Calculated properties

Formula	Space group	System	Theory	Remark	Result
reactant complex of the gas-phase reaction HfCpCl3 + Si(NH2)(OSiH3)3 → Hf(NHSi(OSiH3)3)Cl3 + CpH	-	singlet; second reactant: a molecular model of an amino group on oxide; surface modeled: silicon oxynitride	ωB97X-D3(BJ)	-	r_Hf–C (bond cleaved in the reaction) 2.49 Å; MBO of the Hf–C bond that breaks in the reaction 1.91; r_H–N (bond cleaved in the reaction) 1.01 Å; MBO of the H–N bond that breaks in the reaction 0.88; Hf-N bond distance (bond that forms during the reaction) 2.39 Å; Mayer bond order (MBO) of the Hf–N bond created during the reaction 0.51
Si(100)-(2×1):H,OH (one of each per dimer, OH at the same end of every dimer in a row)	-	band of the symmetric Mo-O stretch of O bonded to Mo (one mode per cell) at the reacting site after the step O-H* + MoO2Cl2 → O-MoO2Cl* + HCl, cell area 1.2 nm²	rev-vdW-DF2	the product may have lower forms	mean internuclear distance r of the bonds taking part in the stretch 1.701 Å
bare TiN(100)	-	As atom (bonded to 3 H, and to Ti of the surface) of intact adsorbed AsH3, coverage 0.86 per nm²	r2SCAN ΔSCF on r2SCAN+rVV10 geometries	its lab check passed, but had no case like this; its calibration, in a metal, may not carry over	As 3d5/2 core-level binding energy relative to EF (calibrated against one experimental peak) 43.76 eV
β-gallium oxide	C2/m	cobalt atom occupying a gallium lattice site, charge -1, spin 3/2, on the Ga site with 6 O at a mean 2.00 Å, about Cs symmetry, nucleus: Ga with 4 O at 1.84 Å, 3.26 Å from the atom with the most spin	PBEsol on HSE06 geometries	the isotropic part lacks core polarization	Fermi contact term for ⁶⁹Ga 1.17 MHz; anisotropic part (A∥ − a_iso)/2 of the ⁶⁹Ga hyperfine interaction 0.50 MHz